F6HgNaRb (space group No. 149), neutral Rb interstitial (Rb(i)), 27 atoms/cell by r²SCAN (remark: doubtful: the average over energy may be far from the value at the Fermi level itself, and can even change the other way) => mean density of states in a window of roughly ±0.4 eV centred on EF 0.588 states/eV per atom
NbW2MoS8 (space group Pmm2), Fe substituting for W (site 2 of 2), 1 in 4 by GGA-PBEsol => mean density of states in a window of roughly ±0.4 eV centred on EF 0.455 states/eV per atom, net μ_spin per cell 0.000 μB, maximum site-projected spin moment 0.000 μB
Ba2YZrO6 (space group C2/m), S substituting for O (5-fold site), 1 in 18 by r²SCAN => mean density of states in a window of roughly ±0.4 eV centred on EF 0.838 states/eV per atom
Al6BaPt (space group No. 123), neutral Al vacancy (VAl) (5-fold site), 32 atoms/cell by HSE => mean density of states in a window of roughly ±0.4 eV centred on EF 0.276 states/eV per atom
Ga2Pt3Sr (space group No. 191) by r²SCAN (remark: doubtful) => mean density of states in a window of roughly ±0.4 eV centred on EF 0.222 states/eV per atom
D019 Co3Mo (space group No. 194), substitutional Sb impurity at the Co site (SbCo), 1 out of 18 by GGA-PBEsol => mean density of states in a window of roughly ±0.4 eV centred on EF 1.042 states/eV per atom, net μ_spin per cell 0.001 μB, maximum site-projected spin moment 0.000 μB
SrPt3Al2 (space group P6/mmm) by LDA => mean density of states in a window of roughly ±0.4 eV centred on EF 0.299 states/eV per atom
AuBi6Pd3Sb2 (space group No. 148) by HSE => mean density of states in a window of roughly ±0.4 eV centred on EF 0.372 states/eV per atom